Simulation summary

r2SCAN+D3(BJ) predicts that InSiTe2S (space group C2) (pressure: 1 GPa) has an atomic volume of 27.3 Å^3/atom.
PBEsol gives InAl2N3 (space group P-3m1) (ε_[1-100] = +3%, uniaxial) an atomic volume of 9.9 Å^3/atom.
PET-MAD-S 1.6 (machine-learned potential) gives CsIF6 (space group R-3) an atomic volume of 18.8 Å^3/atom.
MS0 predicts that TiIrZnAl (space group F-43m) (ε_[111] = -1%, uniaxial) has an atomic volume of 14.2 Å^3/atom.